Calculated properties

Crystal, System, Functional, Remark, Core-level Zr 3d5/2 binding-energy shift (relative to the substrate's own line) [eV]
hydroxylated monoclinic ZrO2 (-111) facet with 4.5 μ-OH groups per nm², "surface Zr atom (bonded to 6 O, and to O of the adsorbate; 1.7 Å below the adsorbate-free surface's top heavy atom) beside intact adsorbed BuOH, areal coverage of 0.75 per square nanometer", HSE06 ΔSCF on r²SCAN+rVV10 geometries, "its lab check passed, but had no case like this; a bond of the surface opens; less sure for a transition metal in a compound", 0.06